First-principles data

r2SCAN+SOC predicts that HfAu2Al (P63/mmc) (remark: doubtful: it includes the strain energy of another functional's geometry) has a formation energy of -0.56 eV/atom.
DFT-LDA predicts that the (010) surface of KZrSe2F (P21/m) (7.7 Å film) has an electron affinity of 3.61 eV.
HSE06 hybrid DFT predicts that In substituting for Zn in UNi4Zn (F-43m) (1 in 4) has a density of states within about 0.4 eV of the Fermi level of 0.685 states/eV per atom.
DFT (PBEsol) predicts that a bismuth substitutional on zinc (BiZn) in tetragonal ZnGaAlS4 (I-4, no. 82) (1 out of 5) has a net spin moment of the cell of 0.998 μB and a largest spin moment on one atom of 0.272 μB.